1. Au2Ag3Cu3 intermetallic (P4mm), gold-site platinum (next to 4 Ag and 8 Cu), 1/8 substitution: WC average DOS within approximately ±0.4 eV of the Fermi level 0.258 states/eV per atom
2. pyrite-type IrO2, iridium-site aluminum, with 25% aluminum: revTPSS average DOS within approximately ±0.4 eV of the Fermi level 0.547 states/eV per atom